First-principles data

M11 predicts that hexagonal CsCdP (P-6m2) has a calculated band gap of 4.72 eV.
r²SCANh gives RbTl2NbSe4 (I-42m) (at 1 GPa) a calculated band gap of 2.69 eV.
HSE06 predicts that monoclinic Cd6S2TeSe3 (Cm) has a calculated band gap of 1.20 eV.
PBEsol gives orthorhombic BeHg3S2Se2 (Fmm2) (ε_biax = +2% in the (001) plane) a calculated band gap of 0.20 eV.